{"formula": "CH3C(CH)O* on Ir(211)", "xc": "rev-vdW-DF2", "shortest bond from adsorbate C to surface Ir [Å]": 2.09, "shortest bond from adsorbate O to surface Ir [Å]": 2.10, "C-H bond length within the adsorbate [Å]": 1.10, "longest C-C bond length within the adsorbate [Å]": 1.50, "C-O bond length within the adsorbate [Å]": 1.28}